First-principles data

r2SCAN predicts that a Ga atom (bonded to 4 O; 3.52 Å from the defect) at an O vacancy (charge 0; the missing O was bonded to 1 In and 3 Zn; nearest metals In at 1.7 Å, Zn at 2.0 Å, Zn at 2.3 Å, Zn at 2.5 Å and Zn at 3.4 Å) in In-Ga-Zn oxide (amorphous, 3:1:2 metal atomic ratio) (remark: not checked against measurements; a learned potential made the glass; it may ionize in a larger cell; with the core hole its sign may differ) has an initial-state Ga 1s binding energy relative to the average for gallium in the defect-free film of -0.26 eV and an initial-state Ga 1s core-level binding energy shift relative to the same atom in the defect-free structure of 0.04 eV.

r2SCAN gives a Ga atom (bonded to 6 O; 2.77 Å from the defect) at interstitial H (charge +1; as a hydroxyl; nearest metals Ga at 2.4 Å, In at 2.7 Å, Ga at 2.8 Å, In at 2.9 Å and In at 3.1 Å) in a-In-Ga-O (cation ratio In:Ga = 1:1) (remark: not checked against measurements; a learned potential made the glass; includes a lasting rearrangement of the glass; without the cell's charged background, about 0.2 eV higher per unit of positive charge; with the core hole its sign may differ) an initial-state Ga 1s binding energy relative to the average for gallium in the defect-free film of 0.13 eV and an initial-state Ga 1s core-level binding energy shift relative to the same atom in the defect-free structure of 0.29 eV.

r2SCAN gives a Ga atom (bonded to 5 O; 3.10 Å from the defect) at interstitial H (charge +1; as a hydroxyl; nearest metals Ga at 2.4 Å, Ga at 2.6 Å, Ga at 2.6 Å, Ga at 3.1 Å and Ga at 3.4 Å) in amorphous Ga2O3 (remark: not checked against measurements; a learned potential made the glass; includes a lasting rearrangement of the glass; without the cell's charged background, about 0.2 eV higher per unit of positive charge; with the core hole its sign may differ) an initial-state Ga 1s binding energy relative to the average for gallium in the defect-free film of -0.07 eV and an initial-state Ga 1s core-level binding energy shift relative to the same atom in the defect-free structure of 0.09 eV.

r2SCAN predicts that a Ga atom (bonded to 3 O; to 4 O without the defect; 2.76 Å from the defect) at an O vacancy (charge +2; the missing O was bonded to 2 Ga and 1 Zn; nearest metals Ga at 2.3 Å, Ga at 2.8 Å, Zn at 3.4 Å and In at 4.0 Å) in low-density a-InGaZnO4 model with ρ = 5.24 g·cm⁻³ (remark: not checked against measurements; a learned potential made the glass; without the cell's charged background, about 0.2 eV higher per unit of positive charge; with the core hole its sign may differ) has an initial-state Ga 1s binding energy relative to the average for gallium in the defect-free film of 0.80 eV and an initial-state Ga 1s core-level binding energy shift relative to the same atom in the defect-free structure of 0.95 eV.

r2SCAN gives a Ga atom (bonded to 4 O; to 5 O without the defect; 2.30 Å from the defect) at an O vacancy holding one H (charge -1; as H on metal; the missing O was bonded to 3 Ga; nearest metals Ga at 1.9 Å, Ga at 1.9 Å, Ga at 2.3 Å, Zn at 3.2 Å and Ga at 3.3 Å) in amorphous Ga-Zn oxide (Ga:Zn = 2:1) (remark: not checked against measurements; a learned potential made the glass; metals trap two of the electrons, and in HSE06 such forms are almost never as stable as charge +1; without the cell's charged background, about 0.2 eV higher per unit of positive charge; with the core hole its sign may differ) an initial-state Ga 1s binding energy relative to the average for gallium in the defect-free film of 0.44 eV and an initial-state Ga 1s core-level binding energy shift relative to the same atom in the defect-free structure of 0.46 eV.

r2SCAN gives a Ga atom (bonded to 4 O; 2.65 Å from the defect) at interstitial H (charge +1; as a hydroxyl; nearest metals Ga at 2.3 Å, Zn at 2.5 Å, In at 2.5 Å, Ga at 2.6 Å and Zn at 2.9 Å) in In-Ga-Zn oxide (amorphous, 2:1:2 metal atomic ratio) (remark: not checked against measurements; a learned potential made the glass; without the cell's charged background, about 0.2 eV higher per unit of positive charge; with the core hole its sign may differ) an initial-state Ga 1s binding energy relative to the average for gallium in the defect-free film of 0.39 eV and an initial-state Ga 1s core-level binding energy shift relative to the same atom in the defect-free structure of 0.05 eV.

r2SCAN gives a Ga atom (bonded to 4 O; 3.75 Å from the defect) at interstitial H (charge -1; as H on metal; nearest metals Zn at 1.7 Å, In at 2.0 Å, Zn at 2.4 Å, Zn at 3.1 Å and Ga at 3.3 Å) in In-Ga-Zn oxide (amorphous, 1:1:4 metal atomic ratio) (remark: not checked against measurements; a learned potential made the glass; usually not the lowest form at this charge; without the cell's charged background, about 0.2 eV higher per unit of positive charge; with the core hole its sign may differ) an initial-state Ga 1s binding energy relative to the average for gallium in the defect-free film of -0.13 eV and an initial-state Ga 1s core-level binding energy shift relative to the same atom in the defect-free structure of 0.21 eV.

r2SCAN predicts that a Ga atom (bonded to 5 O; 2.93 Å from the defect) at interstitial H (charge +1; as a hydroxyl; nearest metals In at 2.4 Å, In at 2.6 Å, In at 2.7 Å, In at 2.7 Å and Ga at 2.9 Å) in a-In-Ga-O (cation ratio In:Ga = 2:1) (remark: not checked against measurements; a learned potential made the glass; without the cell's charged background, about 0.2 eV higher per unit of positive charge; with the core hole its sign may differ) has an initial-state Ga 1s binding energy relative to the average for gallium in the defect-free film of -0.14 eV and an initial-state Ga 1s core-level binding energy shift relative to the same atom in the defect-free structure of 0.20 eV.